{"compound": "reduced-density amorphous InGaZnO₄ (ρ = 4.75 g cm⁻³)", "system": "In atom (neighbours O at 2.03, 2.07, 2.12, 2.19 and 2.27 Å; nearest metal Zn at 2.98 Å; 4.43 Å from the defect) at interstitial H (charge 0; as H on metal; nearest metals Zn at 1.6 Å, Ga at 3.5 Å, Ga at 4.1 Å, Ga at 4.2 Å and In at 4.4 Å)", "method": "DFT (r2SCAN)", "remark": "a learned potential made the glass; this form is never the stable one in HSE06", "N_s↑ − N_s↓ in the atom's PAW sphere [electrons]": -0.003, "α minus β p-electron population in the atom's PAW sphere [electrons]": -0.001, "local d spin magnetization in the PAW sphere [electrons]": 0.002}
{"compound": "Ga-Zn-O in the amorphous phase (Ga:Zn at. ratio 1:1)", "system": "Zn atom (neighbours O at 1.98, 2.01 and 2.09 Å; nearest metal Zn at 2.73 Å; 1.57 Å from the defect) with the most spin in its sphere at an O vacancy (charge +1; the missing O was bonded to 1 Ga and 2 Zn; nearest metals Zn at 1.6 Å, Zn at 2.0 Å, Ga at 2.8 Å, Ga at 3.2 Å and Ga at 3.4 Å)", "method": "DFT (r2SCAN)", "remark": "a learned potential made the glass; this form is never the stable one in HSE06", "N_s↑ − N_s↓ in the atom's PAW sphere [electrons]": 0.135, "α minus β p-electron population in the atom's PAW sphere [electrons]": 0.073, "local d spin magnetization in the PAW sphere [electrons]": -0.008}
{"compound": "amorphous mixed oxide of indium, gallium and zinc in the atomic proportions 1:3:6", "system": "Zn atom (neighbours O at 1.86, 1.90, 1.92 and 2.28 Å; nearest metal Zn at 2.89 Å; 2.9 Å from the defect) at interstitial H (charge 0; as H on metal; nearest metals Zn at 1.8 Å, Ga at 2.8 Å, Zn at 2.9 Å, Zn at 3.0 Å and Zn at 3.2 Å)", "method": "DFT (r2SCAN)", "remark": "a learned potential made the glass; the structure isn't a minimum in HSE06; this form is never the stable one in HSE06", "N_s↑ − N_s↓ in the atom's PAW sphere [electrons]": -0.001, "α minus β p-electron population in the atom's PAW sphere [electrons]": -0.001, "local d spin magnetization in the PAW sphere [electrons]": 0.000}
{"compound": "amorphous mixed oxide of indium, gallium and zinc in the atomic proportions 1:3:2", "system": "Ga atom (neighbours O at 1.81, 1.83 and 1.86 Å; nearest metal Zn at 2.82 Å; 1.77 Å from the defect) with the most spin in its sphere at an O vacancy (charge +1; the missing O was bonded to 2 Ga and 1 Zn; nearest metals Ga at 1.8 Å, Ga at 1.8 Å, Zn at 2.1 Å, Ga at 2.9 Å and Zn at 3.5 Å)", "method": "LAK on r2SCAN geometries", "remark": "a learned potential made the glass; this form is never the stable one in HSE06", "N_s↑ − N_s↓ in the atom's PAW sphere [electrons]": 0.050, "α minus β p-electron population in the atom's PAW sphere [electrons]": 0.075, "local d spin magnetization in the PAW sphere [electrons]": 0.009}
{"compound": "amorphous mixed oxide of indium, gallium and zinc in the atomic proportions 2:1:3", "system": "O atom (neighbours Zn at 1.91 Å (which has 3 O), Zn at 1.92 Å (5 O), Zn at 1.96 Å (5 O), Zn at 2.36 Å (4 O); 2.6 Å from the defect) at interstitial H (charge 0; as H on metal; nearest metals Zn at 1.7 Å, Zn at 1.8 Å, Zn at 2.1 Å, Zn at 3.5 Å and Ga at 3.5 Å)", "method": "LAK on r2SCAN geometries", "remark": "a learned potential made the glass; the structure isn't a minimum in HSE06; this form is never the stable one in HSE06", "N_s↑ − N_s↓ in the atom's PAW sphere [electrons]": 0.003, "α minus β p-electron population in the atom's PAW sphere [electrons]": 0.108}
{"compound": "amorphous In-Ga-Zn oxide (In:Ga:Zn = 3:2:1)", "system": "O atom (neighbours Ga at 1.90 Å (which has 3 O), Ga at 1.90 Å (4 O), In at 2.18 Å (5 O), In at 2.53 Å (6 O); 3.23 Å from the defect) at an O vacancy holding one H (charge 0; as H on metal; the missing O was bonded to 1 Ga and 3 Zn; nearest metals Zn at 1.7 Å, Ga at 1.8 Å, Zn at 2.0 Å, In at 3.2 Å and Ga at 3.5 Å)", "method": "DFT (r2SCAN)", "remark": "a learned potential made the glass; this form is never the stable one in HSE06", "N_s↑ − N_s↓ in the atom's PAW sphere [electrons]": 0.004, "α minus β p-electron population in the atom's PAW sphere [electrons]": 0.062}
{"compound": "amorphous mixed oxide of indium, gallium and zinc in the atomic proportions 1:2:1", "system": "Ga atom (neighbours O at 1.81, 1.83 and 1.87 Å; nearest metal Ga at 3.12 Å; 1.88 Å from the defect) with the most spin in its sphere at an O vacancy (charge +1; the missing O was bonded to 2 Ga and 1 Zn; nearest metals Ga at 1.9 Å, Zn at 1.9 Å, Ga at 1.9 Å, Ga at 3.1 Å and Ga at 3.3 Å)", "method": "HSE06 on r2SCAN geometries", "remark": "a learned potential made the glass; the structure isn't a minimum in HSE06; this form is never the stable one in HSE06", "N_s↑ − N_s↓ in the atom's PAW sphere [electrons]": 0.046, "α minus β p-electron population in the atom's PAW sphere [electrons]": 0.071, "local d spin magnetization in the PAW sphere [electrons]": 0.008}
{"compound": "amorphous mixed oxide of indium, gallium and zinc in the atomic proportions 1:4:1", "system": "In atom (neighbours O at 2.10, 2.18, 2.32 and 2.35 Å; H at 2.04 Å; nearest metal Ga at 2.95 Å; 1.84 Å from the defect) at an O vacancy holding one H (charge 0; as H on metal; the missing O was bonded to 1 In, 1 Ga and 1 Zn; nearest metals Ga at 1.7 Å, In at 1.8 Å, Zn at 2.1 Å, Ga at 3.5 Å and Zn at 3.6 Å)", "method": "LAK on r2SCAN geometries", "remark": "a learned potential made the glass; it may ionize in a larger cell; this form is never the stable one in HSE06", "N_s↑ − N_s↓ in the atom's PAW sphere [electrons]": 0.056, "α minus β p-electron population in the atom's PAW sphere [electrons]": 0.045, "local d spin magnetization in the PAW sphere [electrons]": 0.008}